## N dangling bond (backed by two Si) with added OH near the interface of Si4O5N2 on Si(001), 4.5 Å from interface 2 on the amorphous Si4O5N2 side
HISS results
remark: one site in one model; the site was built around H, so may be tight; a lower structure may be missing; not checked against measurements
passivation reaction energy (negative if exothermic) exchanging atoms with O2 molecules and H2 molecules (Fermi level at mid-gap of Si): -1.77 eV
passivation reaction energy (negative if exothermic) from H2O, releasing 1/2 H2 (Fermi level at mid-gap of Si): 0.98 eV

## amorphous In-Zn oxide (In:Zn = 2:1), Zn atom (bonded to 4 O; 3.05 Å from the defect) at an O vacancy (charge 0; the missing O was bonded to 3 In; nearest metals In at 1.9 Å, In at 2.0 Å, In at 2.5 Å, Zn at 3.0 Å and Zn at 3.1 Å)
r2SCAN meta-GGA results
remark: not checked against measurements; a learned potential made the glass; with the core hole its sign may differ
initial-state Zn 1s binding-energy shift (relative to its element's mean in the defect-free film): -0.25 eV
initial-state Zn 1s binding-energy shift (relative to the same atom without the defect): 0.05 eV

## adsorbed SiH2I2 on a bare β-Si3N4 (0001) surface, coverage 0.67 per nm², reacted: split into SiH2I (on N and Si) and I (on Si), 1 I-Si bond opened
RPBE-D3//r2SCAN+rVV10 results
remark: not checked against measurements; the surface is metastable, as it has a lower form; other products may be lower
reactive adsorption energy from the gas (negative if exothermic): -3.44 eV

## the third transition state in the aqueous cleavage of the Si-N bond of Si(NHSiH3)(NH2)2-NHSiH3 (a cluster model of silicon nitride) by H3PO4 with H3O⁺, 3 further explicit waters, etchant at 1 mol/L, its parts already together, associative path; at this point: H transfer
B3LYP-D4/C-PCM results
Si-N distance (bond to the leaving group): 2.003 Å
magnitude of the imaginary frequency: 787 cm-1

## amorphous indium-gallium oxide (2:1 In:Ga), O atom (bonded to 2 In and 2 Ga at 1.86 to 2.39 Å), undefected host, quenched structure no. 4
HSE06 on r2SCAN geometries results
remark: such values missed their lab check; a learned potential made the glass
quadrupole coupling C_Q of ¹⁷O: -3.92 MHz

## pristine tantalum (110) substrate, surface Ta atom (bonded to 10 Ta, and to 2 Cl of the adsorbate; 0.1 Å above the adsorbate-free surface's top heavy atom) beside the adsorbed product of the step WCl5 → WCl4* + Cl*, 0.81 nm⁻² coverage
RPBE ΔSCF on r2SCAN+rVV10 geometries results
remark: its lab check passed, but had no case like this; the product may have lower forms
core-level Ta 4f7/2 binding energy (from the Fermi level, calibrated to one measured line): 22.16 eV
core-level Ta 4f7/2 binding-energy shift (relative to the substrate's own line): 0.59 eV

## aqueous conversion of [CoBr2(H2O)4] (octahedral, quartet) to [CoBr2(H2O)2] (tetrahedral, quartet), liquid water as the balancing species
PBE0-D3(BJ)/SMD//B3LYP-D4 with no outer waters results
remark: not checked against measurements
standard Gibbs energy change at 25 °C: -10.1 kJ/mol

## the reaction COH* → OH* + C* on Si-terminated HfSi(210) (axes b < c < a)
r2SCAN+rVV10//rev-vdW-DF2 results
remark: not checked against measurements; the surface itself rearranges
reaction energy (each species adsorbed separately): -0.96 eV

## rutile GeO2 (P4_2/mnm), substitutional technetium on the germanium site (Tc_Ge), charge +1, spin 1, about C2h symmetry, nucleus: Ge with 6 O at 1.85 to 1.91 Å, 3.48 Å from the atom with the most spin, mean of 4 alike
HSE06 hybrid DFT results
remark: the ground state is unsure; the isotropic part lacks core polarization
isotropic ⁷³Ge hyperfine coupling a: -1.97 MHz
axial ⁷³Ge hyperfine coupling b (A∥ = a + 2b): -0.20 MHz

## one Zn atom on free-standing monolayer 1H-WSe2 with a vacancy of one W and three of its Se neighbours (cut from the upper face), where it lands from below
r2SCAN+rVV10 results
remark: this method missed its lab check
height above the sheet's mid-plane: -1.16 Å

## Ge(111), with one H on each top Ge atom, etch step (*Ge)SiBr3 + Br(g) → *Ge• + SiBr4(g) (Br• breaking the last Si-Ge back bond, from the Si side), 1.25 nm² cell
RPBE//r2SCAN+rVV10 results
remark: not checked against measurements; the gas has taken charge in one state, which semilocal DFT tends to put too low; without the halogen atom's spin-orbit coupling
adsorption energy before reaction (negative if bound): -0.24 eV

## alpha-AlF3 (01-12), 6-fold coordinated site, ligand transfer F* + Si(CH3)4 → CH3* + SiF(CH3)3, which hands CH3 to a top Al atom (originally bonded to 6 F), surface area of 1.92 nm² per cell
r2SCAN+rVV10 results
remark: the product has a lower form
C-Al distance in the product between the atoms that were meant to bond: 2.58 Å